Y2Ti3O9 [Pna21]
functional: DFT (r2SCAN)
formation energy from the elements: -3.56 eV/atom

Ca₃Lu₂Ge₃O₁₂ [No. 230]
functional: DFT (r2SCAN)
formation energy from the elements: -2.92 eV/atom

LaCuTeS [No. 14]
functional: r2SCAN+rVV10
formation energy from the elements: -1.52 eV/atom

CaLa5Sn2 [I4/mmm]
functional: DFT (r2SCAN)
formation energy from the elements: -0.52 eV/atom

Ta₂O₃Cl₄ [No. 12]
functional: r2SCAN+D4
formation energy from the elements: -2.35 eV/atom

SbBr₃ [No. 146]
functional: r2SCAN+D3
formation energy from the elements: -0.65 eV/atom
measured: SbBr3 (orthorhombic): formation enthalpy -259.4 kJ/mol (298 K)

FeGa3As4 [P-4m2]
functional: r2SCAN+rVV10
formation energy from the elements: -0.26 eV/atom

WReTe₂ [No. 6]
functional: r2SCAN+rVV10
formation energy from the elements: -0.04 eV/atom

RbKO [No. 62]
functional: DFT (r2SCAN)
formation energy from the elements: -1.11 eV/atom

ZnBeBr₄ [No. 82]
functional: DFT (r2SCAN)
formation energy from the elements: -1.10 eV/atom

Mg2Rh [I4/mmm]
functional: DFT (r2SCAN)
formation energy from the elements: -0.43 eV/atom

La₃O₄Br [No. 166]
functional: DFT (r2SCAN)
formation energy from the elements: -3.53 eV/atom

NaNbSe₂ [No. 194]
functional: r2SCAN+rVV10
formation energy from the elements: -1.20 eV/atom

NaAgAs₂Te₄ [No. 166]
functional: r2SCAN+rVV10
formation energy from the elements: -0.20 eV/atom

Sr2CdAs2 [Pmmn]
functional: hybrid DFT (HSE06)
formation energy from the elements: -1.02 eV/atom

Sn₂TeSe [No. 160]
functional: r2SCAN+rVV10
formation energy from the elements: -0.34 eV/atom

Ca₂Pd [No. 189]
functional: DFT (PBEsol)
formation energy from the elements: -0.49 eV/atom

VO₂(ClO₂) [No. 5]
functional: DFT (r2SCAN)
formation energy from the elements: -1.29 eV/atom

YOs₃B₂ [No. 191]
functional: DFT (r2SCAN)
formation energy from the elements: -0.37 eV/atom

ErGa₄ [No. 65]
functional: DFT (r2SCAN)
formation energy from the elements: -0.39 eV/atom

BaTa2O3(AsO4)2 [R32]
functional: DFT (r2SCAN)
formation energy from the elements: -2.45 eV/atom

Sn₂P₂Se₆ [No. 14]
functional: r2SCAN+rVV10
formation energy from the elements: -0.29 eV/atom

CaGeSi [No. 109]
functional: DFT (PBEsol)
formation energy from the elements: -0.42 eV/atom

K₈OF₃ [No. 166]
functional: r2SCAN+rVV10
formation energy from the elements: -1.74 eV/atom